DFT results

HfNi2Al5 [I4/mmm] by r2SCAN -> bulk modulus 135 GPa
orthorhombic SnSe [Pnma] by r2SCAN+rVV10 -> formation energy -0.48 eV/atom [measured: formation enthalpy = -88.7 kJ/mol (298.15 K)]
Zr8C3N2 [C2/m], interstitial He by r2SCAN -> binding energy of one added He atom -2.21 eV, volume that one added He atom takes up 4.5 Å³, change of the cell's net moment with one He atom added 0.00 μB
Bi2SeS2 [R3m] by HSE06 -> calculated band gap 1.13 eV
Ca3GaO (calcium gallium oxide) [Pm-3m] by r2SCAN+rVV10 -> shear modulus 44 GPa, Young's modulus 105 GPa
ordered In1.75Ga0.1875Al0.0625O3(1-11) surface [P-1] by r2SCAN -> surface energy 1.00 J/m2
ordered In0.5Al0.5P [P-4m2] by HSE06 -> magnetic moment 0.00 μB/atom
Cs2CeO3 (cesium cerium oxide) [Cmc2_1] by r2SCAN -> density 5.22 g/cm³, energy above competing phases -37 meV/atom, cohesive energy 4.83 eV/atom